Crystal & Space group & Theory & Bulk modulus [GPa] \\
\hline
tetragonal KTlSe2 & No. 140 & PET-MAD-S 1.6 (machine-learned potential) & 21 \\
monoclinic Ca3HfSn2N6 & No. 12 & GGA-PBEsol & 160 \\
tetragonal SrRh2SiGe & No. 129 & PET-OMat-S (machine-learned potential) & 110 \\
V5Cr4Zn & P4/mmm & MACE-MPA-0 (machine-learned potential) & 200 \\
monoclinic ordered GeS0.375Se0.375Te0.25 & No. 8 & rVV10 & 26 \\
orthorhombic Nb3VRh4In2 & No. 38 & PET-MAD-S 1.6 (machine-learned potential) & 168 \\
orthorhombic CoCu5Pd3 & No. 44 & MACE-MPA-0 (machine-learned potential) & 143 \\
orthorhombic Mg4PbSe5 & No. 44 & MACE-MPA-0 (machine-learned potential) & 40 \\
trigonal In6As5P & No. 157 & PET-OMat-S+D3(BJ) (machine-learned potential) & 54 \\
hexagonal FeCoPt & No. 187 & EAM (force field) & 235 \\
hexagonal Ti4C2AsP & No. 187 & GGA-PBEsol & 189 \\
tetragonal LaCu6Si2 & No. 123 & PET-OMAD-S (machine-learned potential) & 120 \\
monoclinic K3RbAuBr2Cl & No. 6 & r²SCAN & 15 \\
tetragonal Ba2TiSnO6 & No. 123 & SevenNet-l3i5+D3(BJ) (machine-learned potential) & 156 \\
Sr2SbNO3 & Cmcm & MACE-MPA-0 (machine-learned potential) & 102 \\
orthorhombic Mo6Ag & No. 69 & EAM (force field) & 213 \\
monoclinic LaYSc2Cu4O8 & No. 12 & MACE-MPA-0 (machine-learned potential) & 116 \\
Cu2Al2S3Te & C2 & r²SCAN & 77 \\
tetragonal Hf4TaSb4 & No. 87 & PET-MAD-S 1.6 (machine-learned potential) & 48 \\
tetragonal Mn3Si4 & No. 139 & GGA-PBEsol & 228 \\
rhombohedral IrRhCoNi & No. 160 & MACE-MPA-0 (machine-learned potential) & 261 \\
tetragonal TiCoGe2 & No. 129 & GGA-PBEsol & 141 \\
monoclinic Ni4Au2Cu2Ag & No. 8 & MACE-MPA-0 (machine-learned potential) & 143 \\
AgHg3SbO6 & R-3c & GGA-PBEsol & 56 \\